First-principles data

BaSrCa4P2As2 (space group I4mm), on the lattice of BaSrCa4P2Sb2; HSE06; mean distance to the nearest neighbour: 2.871 Å; mean distance from the As site to its 4 nearest neighbours: 3.093 Å
Ba5Si (space group P4/mmm, #123); r2SCAN; bulk modulus: 12 GPa